{"compound": "dinickel boride", "space_group": "I4/mcm, No. 140", "measured": "density = 7.9 g/cm³ (CuAl2 type)", "method": "r2SCAN", "calculated density [g/cm3]": 8.32, "energy above the convex hull of competing phases [meV per atom]": -21, "atomization energy per atom [eV per atom]": 5.43, "electronic density of states at the Fermi level N(EF) [per eV per atom]": 0.57}
{"compound": "lead scandium nitride (Pb2Sc4N3)", "space_group": "P-3m1, No. 164", "method": "r2SCAN", "calculated density [g/cm3]": 7.00, "atomization energy per atom [eV per atom]": 5.50, "electronic density of states at the Fermi level N(EF) [per eV per atom]": 0.371}
{"compound": "Zr6Ru6OsAl", "space_group": "R-3", "method": "r2SCAN", "calculated density [g/cm3]": 9.67, "energy above the convex hull of competing phases [meV per atom]": 5, "atomization energy per atom [eV per atom]": 6.70, "electronic density of states at the Fermi level N(EF) [per eV per atom]": 0.21}
{"compound": "Sr4AgTa3O12", "space_group": "P21/c", "method": "r2SCAN", "calculated density [g/cm3]": 7.30, "energy above the convex hull of competing phases [meV per atom]": 97, "atomization energy per atom [eV per atom]": 6.39}
{"compound": "Ti3Pt2C2", "space_group": "R-3m", "method": "revTPSS", "calculated density [g/cm3]": 10.63, "electronic density of states at the Fermi level N(EF) [per eV per atom]": 0.40}
{"compound": "barium bismuth rhodium oxide (Ba2BiRhO5)", "space_group": "Cmcm, No. 63", "method": "r2SCAN+rVV10", "calculated density [g/cm3]": 7.89, "energy above the convex hull of competing phases [meV per atom]": 89, "atomization energy per atom [eV per atom]": 4.98}
{"compound": "pyrochlore Ru2In2O7", "method": "r2SCAN+rVV10", "calculated density [g/cm3]": 7.31, "energy above the convex hull of competing phases [meV per atom]": 44, "atomization energy per atom [eV per atom]": 5.01}
{"compound": "scandium hafnium nitride (Sc2Hf3N5)", "space_group": "I4/mmm, No. 139", "method": "r2SCAN", "calculated density [g/cm3]": 10.06, "energy above the convex hull of competing phases [meV per atom]": 22, "atomization energy per atom [eV per atom]": 7.16, "electronic density of states at the Fermi level N(EF) [per eV per atom]": 0.23}
{"compound": "mercury cadmium telluride (Hg4Cd30Te)", "space_group": "P3, No. 143", "method": "r2SCAN", "calculated density [g/cm3]": 8.72, "energy above the convex hull of competing phases [meV per atom]": 25, "atomization energy per atom [eV per atom]": 1.04, "electronic density of states at the Fermi level N(EF) [per eV per atom]": 0.25}
{"compound": "ordered Mg0.25Zn0.75O", "space_group": "Pmn21, No. 31", "method": "r2SCAN", "calculated density [g/cm3]": 5.00, "energy above the convex hull of competing phases [meV per atom]": 24, "atomization energy per atom [eV per atom]": 4.13}
{"compound": "ZnBiO2F", "space_group": "P4mm, No. 99", "method": "r2SCAN+rVV10", "calculated density [g/cm3]": 7.64, "energy above the convex hull of competing phases [meV per atom]": 36, "atomization energy per atom [eV per atom]": 4.00}
{"compound": "manganese iron chromium nitride (Mn5FeCr6N12)", "space_group": "Cmmm, No. 65", "method": "r2SCAN", "calculated density [g/cm3]": 6.23, "energy above the convex hull of competing phases [meV per atom]": 21, "atomization energy per atom [eV per atom]": 4.80, "electronic density of states at the Fermi level N(EF) [per eV per atom]": 0.16}